Calculated properties

Formula	Symmetry	Functional	Static dielectric constant ε0
LaYV2O8	I-4m2	r2SCAN+D3(BJ)	11.7